rev-vdW-DF2 run on the reaction SiH2Cl2* → SiH2Cl* + Cl* on Si-terminated IrSi(011) (axes b < a < c) precovered with 4.4 PF3 per nm², 1.57 nm² cell finished: TS Cl···Si distance (bond cleavage) = 2.17 Å, transition-state imaginary-mode wavenumber with immobile slab atoms, sign dropped = 76 1/cm, net adsorbate charge at the transition state from Bader analysis = -0.17 e, E_ZPE(TS) − E_ZPE(IS) = -0.04 eV